First-principles data

Formula  Symmetry  Theory  Result  measured
Ti6ON2  P-31m  r2SCAN meta-GGA  ρ_calc 4.99 g cm⁻³; decomposition energy ΔEd (compound minus competing phases) 15 meV/atom; energy of cohesion 6.12 eV/atom; N(EF) 0.67 per eV per atom  -
Ca2NI  R-3m  r2SCAN+rVV10  ρ_calc 4.09 g cm⁻³; decomposition energy ΔEd (compound minus competing phases) -87 meV/atom; energy of cohesion 4.09 eV/atom  -
ZnSO4  F-43m  r2SCAN meta-GGA  ρ_calc 2.27 g cm⁻³; decomposition energy ΔEd (compound minus competing phases) 97 meV/atom; energy of cohesion 4.10 eV/atom  ZnSO4 (Pnma): cohesive energy = 2389 kJ/mol, or 4.1267 eV per atom (standard enthalpy of atomisation at 298 K); ZnSO4 (orthorhombic, Pnma): density = 3.8 g/cm³ (298 K)
AgGaSe2O8  C2/m  r2SCAN+rVV10  ρ_calc 4.99 g cm⁻³; decomposition energy ΔEd (compound minus competing phases) -9 meV/atom; energy of cohesion 3.81 eV/atom  -
MnHfSi  Pnma  r2SCAN meta-GGA  ρ_calc 9.26 g cm⁻³; decomposition energy ΔEd (compound minus competing phases) -89 meV/atom; energy of cohesion 5.48 eV/atom; N(EF) 0.24 per eV per atom  -
CrBa2O4  P2_1/c  r2SCAN meta-GGA  ρ_calc 5.45 g cm⁻³; decomposition energy ΔEd (compound minus competing phases) -26 meV/atom; energy of cohesion 5.49 eV/atom  -
ABW-type LiZnPO4·H2O  -  r2SCAN+rVV10  ρ_calc 2.97 g cm⁻³; decomposition energy ΔEd (compound minus competing phases) 13 meV/atom; energy of cohesion 4.54 eV/atom  density = 2.86 g/cm³ (zeolite ABW type, powder, 298 K, calculated from X-ray cell, X-ray Rietveld refinement)
NbNaO2  P6_3/mmc  r2SCAN+rVV10  ρ_calc 5.69 g cm⁻³; decomposition energy ΔEd (compound minus competing phases) -101 meV/atom; energy of cohesion 5.92 eV/atom  -
NaSrAs3O9  P-1  r2SCAN+rVV10  ρ_calc 3.96 g cm⁻³; decomposition energy ΔEd (compound minus competing phases) 60 meV/atom; energy of cohesion 4.53 eV/atom  -
LaLi3S3  R-3  r2SCAN meta-GGA  ρ_calc 2.85 g cm⁻³; decomposition energy ΔEd (compound minus competing phases) 41 meV/atom; energy of cohesion 4.34 eV/atom  -
Ta2TiB2  P4/mbm  r2SCAN meta-GGA  ρ_calc 11.79 g cm⁻³; decomposition energy ΔEd (compound minus competing phases) 2 meV/atom; energy of cohesion 7.33 eV/atom; N(EF) 0.58 per eV per atom  -
ReO3-type ZrCaF6  -  r2SCAN meta-GGA  ρ_calc 2.62 g cm⁻³; decomposition energy ΔEd (compound minus competing phases) 38 meV/atom; energy of cohesion 5.74 eV/atom  -